Simulation summary

(101) surface of α-cristobalite SiO2 with 4.9 Q³ silanols per nm², reaction O-ZrI3* + NH3 → O-ZrI2(NH2)* + HI (co-reactant's ligand exchange; following O-H* + ZrI4 → O-ZrI3* + HI; the grafted Zr is bonded to one O and one OH of the surface), simulation cell of area 1.63 nm²
functional: transition-state theory on RPBE//r²SCAN+rVV10
remark: r2SCAN+rVV10 missed its lab check on barriers
log10 of the first-order rate constant in s⁻¹ for barrier crossing from the adsorbed state at 400 °C: 1.4

β-Si3N4(0001) with 6.0 NH2 and 6.0 NH per nm², reaction N-H* + MnCp2 → N-Mn(C5H5)* + CpH (first ligand exchange), 1.50 nm² cell
functional: transition-state theory on ωB97M-V//r²SCAN+rVV10
remark: r2SCAN+rVV10 missed its lab check on barriers
log₁₀ of the first-order rate constant for reaction from the adsorbed state, in s⁻¹, at 100 °C: -5.2
log₁₀ of the first-order rate constant for reaction from the adsorbed state, in s⁻¹, at 200 °C: -1.4
log₁₀ of the first-order rate constant for reaction from the adsorbed state, in s⁻¹, at 300 °C: 1.1
log₁₀ of the first-order rate constant for reaction from the adsorbed state, in s⁻¹, at 400 °C: 2.8

Ge(100)-(2×1) saturated with coadsorbed OH and H (one of each per dimer, OH in a same-side arrangement along the row), etch step (*Ge)2(*GeH)Ge(OH) + HBr(g) → (*Ge)2GeBr(OH) + *GeH2 (HBr breaking the Ge-Ge dimer bond), at the Ge (initially O 1.80 Å, Ge 2.44/2.45/2.51 Å) where the 2.51 Å bond breaks, 1.28 nm² cell area
functional: transition-state theory on r²SCAN+rVV10
remark: this method missed its lab check on barriers; a higher saddle may lie on the way; a proton is already shared or passed in the adsorbed state
base-10 logarithm of the first-order rate constant in s⁻¹ for reaction of the adsorbed reactant at 25 °C: -11.6
base-10 logarithm of the first-order rate constant in s⁻¹ for reaction of the adsorbed reactant at 250 °C: -0.8
base-10 logarithm of the first-order rate constant in s⁻¹ for reaction of the adsorbed reactant at 600 °C: 5.0

Si(100)-2×1 fully terminated by H–Si–Si–H dimers, reaction Si-H* + AlMeCl2 → Si-AlCl2* + CH4 (ligand exchange on a hydrogen-ended surface), simulation cell of area 1.18 nm²
functional: transition-state theory on r²SCAN+rVV10
remark: not checked against measurements
log10 of the first-order rate constant in s⁻¹ for barrier crossing from the adsorbed state at 300 °C: 1.3
log10 of the first-order rate constant in s⁻¹ for barrier crossing from the adsorbed state at 400 °C: 2.9